{"compound": "m-HfO2(001) between two TaN(001) contacts", "system": "C on O's site (2.2 Å into the monoclinic HfO2(001) from the electrode's outer plane; nearest its centre are C at 0.0 Å, Ta at 1.9 Å and Hf at 2.2 Å) in a stack", "method": "PBEsol on r2SCAN geometries", "remark": "atoms' shifts narrowly missed their lab check; one small model of the interface; the stack has a lower, rebuilt form", "defect-induced initial-state Hf 4f core-level shift for one atom 3.5 Å from the defect center [eV]": -0.15, "defect-induced initial-state O 1s core-level shift for one atom 3.6 Å from the defect center [eV]": 0.02, "defect-induced initial-state O 1s core-level shift for one atom 3.7 Å from the defect center [eV]": -0.13}